- Na3ZnCl5 [I4/mcm]: LDA (remark: doubtful: it includes the strain energy of another functional's geometry) formation energy -1.77 eV per atom